Simulation summary

[ωB97M-V//ωB97X-D3(BJ)] gas-phase dissociative ionization e⁻ + BH3(PMe3) → BH2(PMe3)⁺ + H + 2 e⁻ (remark: not checked against measurements): thermochemical threshold energy at 0 K = 9.74 eV
[r2SCAN-D4//ωB97X-D3(BJ)] gas-phase dissociative ionization e⁻ + BMe(OEt) → BMe⁺ + OEt + 2 e⁻ (remark: not checked against measurements; a structure keeps a stray imaginary mode): thermochemical threshold energy at 0 K = 13.20 eV
[B2GP-PLYP-D3(BJ)//ωB97X-D3(BJ)] gas-phase dissociative electron attachment e⁻ + SiCl3(dmae) → SiCl2(dmae)⁻ (as loosely held pieces) + Cl, dmae: 2-dimethylaminoethoxo (remark: not checked against measurements): thermochemical threshold energy at 0 K = 2.32 eV
[ωB97M-V//ωB97X-D3(BJ)] the gas-phase ion-pair formation e⁻ + MoMe(CO)3 → MoMe(CO)2⁻ + CO⁺ + e⁻ (remark: not checked against measurements; unsure, as CCSD(T) disagrees; a ground state's spin is unsure): thermochemical threshold energy at 0 K = 14.23 eV
[CCSD(T)//ωB97X-D3(BJ)] gas-phase dissociative electron attachment e⁻ + SiH3(NMe2) → SiH3⁻ + NMe2 (remark: not checked against measurements): thermochemical threshold energy at 0 K = 2.46 eV
[B2GP-PLYP-D3(BJ)//ωB97X-D3(BJ)] EI fragmentation Sb(NH2)3 + e⁻ → [NH2]⁺ + Sb(NH2)2 + 2e⁻ (gas phase) (remark: not checked against measurements): thermochemical threshold energy at 0 K = 13.97 eV
[ωB97M-V//ωB97X-D3(BJ)] gas-phase ion-pair formation e⁻ + InCl2(StBu) → InCl(StBu)⁺ + Cl⁻ + e⁻ (remark: not checked against measurements): thermochemical threshold energy at 0 K = 7.30 eV
[B2GP-PLYP-D3(BJ)//ωB97X-D3(BJ)] gas-phase dissociative electron attachment e⁻ + GeH(OMe)3 → Ge(OMe)3 + H⁻ (remark: not checked against measurements): thermochemical threshold energy at 0 K = 2.92 eV
[B2GP-PLYP-D3(BJ)//ωB97X-D3(BJ)] gas-phase dissociative electron attachment e⁻ + PhSH → C6H5S (SMILES [S]c1ccccc1) + H⁻, parent molecule: benzenethiol (remark: not checked against measurements): thermochemical threshold energy at 0 K = 2.86 eV
[r2SCAN-D4//ωB97X-D3(BJ)] gas-phase dissociative ionization e⁻ + WCl5(NEtMe) → WCl4(NEtMe) + Cl⁺ + 2 e⁻ (remark: not checked against measurements): thermochemical threshold energy at 0 K = 15.60 eV
[CCSD(T)//ωB97X-D3(BJ)] gas-phase ion-pair formation e⁻ + MgCp(SH) → Mg(SH)⁺ + Cp⁻ + e⁻ (remark: not checked against measurements): thermochemical threshold energy at 0 K = 9.12 eV
[CCSD(T)//ωB97X-D3(BJ)] SiBr2I + F⁻ channel of DEA to gaseous SiFBr2I (remark: not checked against measurements): thermochemical threshold energy at 0 K = 3.01 eV